Pd₃Se₄ (R3̄m) by rVV10 => electronic DOS in a window of about ±0.4 eV centered on the Fermi energy 0.450 states/eV per atom
AlPd₆Hf (P4/mmm), Ni_Pd defect (next to 4 Hf and 8 Pd), 1/24 substitution by r²SCAN => electronic DOS in a window of about ±0.4 eV centered on the Fermi energy 0.442 states/eV per atom
Ba₆Na₁₆N (Im3̄m), V_Ba⁰ defect, 46 atoms per supercell by HSE06 => electronic DOS in a window of about ±0.4 eV centered on the Fermi energy 0.627 states/eV per atom
La4PtNi3 (Pmm2) by r²SCAN => electronic DOS in a window of about ±0.4 eV centered on the Fermi energy 0.775 states/eV per atom, Voigt–Reuss–Hill shear modulus 15.32 GPa, Hill-averaged Young's modulus 42.55 GPa, VRH Poisson's ratio 0.389, polycrystalline longitudinal sound velocity 3.199 km/s, polycrystalline transverse sound velocity 1.366 km/s
Hf3Zr4CN6 (P1) by HSE12s+SOC => electronic DOS in a window of about ±0.4 eV centered on the Fermi energy 0.254 states/eV per atom
Pd₃Zr₂Te₁₀ (P1̄), V_Te⁰ defect (site 3 of 5), 30 atoms per supercell by rev-vdW-DF2 => electronic DOS in a window of about ±0.4 eV centered on the Fermi energy 0.432 states/eV per atom
In₄SSe₂Te₃ (Cm) by SOGGA => electronic DOS in a window of about ±0.4 eV centered on the Fermi energy 0.190 states/eV per atom
AlIn₅N₃As₃ (P31m) by SCAN => electronic DOS in a window of about ±0.4 eV centered on the Fermi energy 0.195 states/eV per atom
Pd₂Ge (I4/mmm), Pd_Ge⁰ defect, 24 atoms per supercell by PBEsol => electronic DOS in a window of about ±0.4 eV centered on the Fermi energy 0.373 states/eV per atom
Nb5Mn (P4/mmm), neutral Nb vacancy (next to 4 Mn and 10 Nb), 24-atom cell by PBEsol => electronic DOS in a window of about ±0.4 eV centered on the Fermi energy 1.115 states/eV per atom
GaInCu₂Pd₂Hf₂ (P4̄m2), Nᵢ⁰ defect, 32 atoms per supercell by PBEsol => electronic DOS in a window of about ±0.4 eV centered on the Fermi energy 0.342 states/eV per atom
niobium monosulfide (P3m1), Zr_Nb defect, 1/18 substitution by r2SCAN+D3(BJ) => electronic DOS in a window of about ±0.4 eV centered on the Fermi energy 0.559 states/eV per atom
IrLaCa (Pnma), V_La⁰ defect, 24 atoms per supercell by rev-vdW-DF2 => electronic DOS in a window of about ±0.4 eV centered on the Fermi energy 0.618 states/eV per atom
ZrPtIn5 (P4/mmm) by SOGGA => electronic DOS in a window of about ±0.4 eV centered on the Fermi energy 0.472 states/eV per atom
CaAu6Zn6 (P6/mmm), neutral Zn-on-Au antisite (15-fold site), 39-atom cell by HSE06 => electronic DOS in a window of about ±0.4 eV centered on the Fermi energy 0.282 states/eV per atom
Co₃Ru₃Ta₂ (P4mm), Ru_Co⁰ defect (next to 4 Co, 4 Ru and 4 Ta), 32 atoms per supercell by HSE06 => electronic DOS in a window of about ±0.4 eV centered on the Fermi energy 0.651 states/eV per atom
Sn₄AuNi₂ (R3̄m), Zn_Au defect, 1/4 substitution by HSE06 => electronic DOS in a window of about ±0.4 eV centered on the Fermi energy 0.310 states/eV per atom
YRu2Ga2B (P4/mmm), Co substituting for Ru, 1 in 8 by HISS => electronic DOS in a window of about ±0.4 eV centered on the Fermi energy 0.222 states/eV per atom
rock-salt titanium mononitride (Fm3̄m) by r2SCAN+rVV10 => electronic DOS in a window of about ±0.4 eV centered on the Fermi energy 0.396 states/eV per atom
ZnAu₂PtBa₆ (R3), Zn_Au⁰ defect (next to 1 Zn), 30 atoms per supercell by r²SCAN => electronic DOS in a window of about ±0.4 eV centered on the Fermi energy 0.823 states/eV per atom
Sn₂Al₃CoLa₃ (P31m) by HSE06 (remark: doubtful: the average over energy may be far from the value at the Fermi level itself, and can even change the other way) => electronic DOS in a window of about ±0.4 eV centered on the Fermi energy 0.314 states/eV per atom
Ga₂CdZnBa (C2) by PBEsol => electronic DOS in a window of about ±0.4 eV centered on the Fermi energy 0.454 states/eV per atom
Sn6GeSi5 (Pm), neutral Si-on-Sn antisite (site 5 of 6), 24-atom cell by PBEsol => electronic DOS in a window of about ±0.4 eV centered on the Fermi energy 0.089 states/eV per atom
CuPd₂Y₃ (P3̄m1), Fe_Pd defect (site 3 of 3), 1/12 substitution by r²SCAN => electronic DOS in a window of about ±0.4 eV centered on the Fermi energy 0.642 states/eV per atom, spin polarization near the Fermi level -2.60 %, total spin magnetic moment of the cell 1.996 μ_B, largest atomic spin magnetic moment 2.751 μ_B